Calculated properties

Formula, Space group, System, Functional, Remark, Result, experiment
FeKO₃, R3, -, LDA+U, -, calculated band gap 1.27 eV, -
Ni3In2Bi, P-6m2, -, DFT-HSE06, -, volume 17.7 Å³ per atom, -
Al₃NiPtRh, P3m1, "-4.5% (0001) biaxial strain, out-of-plane dimension fixed", DFT-HSE06, -, calculated band gap 0.00 eV, -
ZnCdMgS₃, R3m, "uniaxially strained by +2% along [11-20], zero transverse strain", DFT-r2SCAN, without LO-TO splitting, highest zone-center phonon frequency 355 cm⁻¹, -
K2HgCl4, C2/m, -, r2SCAN+D3(BJ)-ATM, doubtful, hole mass (harmonic mean over directions) 1.545 m_e, -
Bi₂In₂Cd₃Mg, Fmmm, -, DFT-PBEsol, doubtful: the cell and its end members may not have kept one structure, energy of mixing from Mg2InBi and Cd2InBi in the P4/mmm structure -7.155 meV/atom, -
In₄As₂PSb, I-4, under biaxial strain of +2% in the (001) plane, PET-MAD-S 1.6 (machine-learned potential), -, "energy relative to the unstrained cell 4.773 meV/atom; mean in-plane stress, positive in tension 1.308 GPa", -
L1₁-ordered CuPt, -, under biaxial strain of +3% in the (11-20) plane, DFT-PBEsol, -, lowest optical phonon at the zone centre (negative if imaginary) 96.23 cm⁻¹, -
NbSrO₃, R-3c, -, DFT-PBEsol, -, density of states within about 0.4 eV of the Fermi level 0.253 states/eV per atom, -
SrCd2O3, Immm, -, DFT-PBEsol, -, volume 14.7 Å³ per atom, -
ZrTiS4, P-3m1, -0.75% biaxial strain in the (0001) plane, r2SCAN+D3(BJ), -, strain normal to the (0001) plane 0.321 %, -
LaSrNS, R3m, -, WC, -, mean electron effective mass 0.57 electron masses, -
V₂ZrScAs₂, I4mm, -, DFT-r2SCAN, without LO-TO splitting, highest zone-center phonon frequency 304 cm⁻¹, -
Sc3GaAl2N6, P-3m1, -, DFT (LDA), -, volume 9.6 Å³ per atom, -
GaIn₂Y₆P₃, C2/m, under biaxial strain of +1% in the (010) plane, DFT-r2SCAN, -, longest distance from Y to its first shell of neighbours 3.216 Å; strain normal to the (010) plane -0.661 %, -
Pt₂SSe, P-4m2, -1% [110] uniaxial strain, r2SCANh, -, calculated smallest direct gap 1.222 eV, -
BiInY₆C₂, Fm-3m, -, HSE12, -, density of states within about 0.4 eV of the Fermi level 0.369 states/eV per atom; shear modulus (Hill average) 67.29 GPa; Young's modulus (Hill average) 159.5 GPa; elastic constant C11 183.8 GPa; elastic constant C12 34.62 GPa; elastic constant C44 62.83 GPa, -
SnRu₃Sc₂, Cmmm, -, PET-MAD-S 1.6 (machine-learned potential), -, shear modulus (Hill average) 73.48 GPa; Young's modulus (Hill average) 189.1 GPa; Poisson's ratio (Hill average) 0.287; longitudinal speed of sound in a polycrystal 5.305 km/s; transverse speed of sound in a polycrystal 2.901 km/s; elastic Debye temperature 380.4 K, -
SrCs₂F₄, I4/mmm, at a pressure of 4 GPa, DFT-r2SCAN, -, volume 21.8 Å³ per atom, -
CuAl2-type Zr₂Rh, -, -, MS-PBEl, -, volume 19.9 Å³ per atom, -
Cd₂AsI, I-42d, at the lattice parameters of Cd₂AsBr, DFT-r2SCAN, without LO-TO splitting, highest zone-center phonon frequency 268 cm⁻¹, -
TaS, R-3m, -, SCAN+rVV10, -, calculated band gap 0.00 eV, -
IrHf₇, I4/mmm, -, PET-OMat-S (machine-learned potential), without LO-TO splitting, highest zone-center phonon frequency 152 cm⁻¹, -
MgO, I4/m, -, DFT (LDA), -, calculated band gap 3.32 eV, "MgO (rock-salt, Fm-3m): band gap = 7.8 eV (approximate)"